DFT results

rev-vdW-DF2 predicts that the elementary step CHC(O)NC* + * → CNCO* + CH* on Ru(10-15) (remark: this method missed its lab check) has an activation energy from the adsorbed reactant of 0.69 eV.

rev-vdW-DF2 predicts that the reaction Al(CH3)Br2* → Al(CH3)Br* + Br* on Al/Sc-terminated Al3Sc(111) (remark: this method missed its lab check) has an activation energy from the adsorbed reactant of 0.08 eV and an apparent activation energy relative to the gas-phase reactant of -1.84 eV.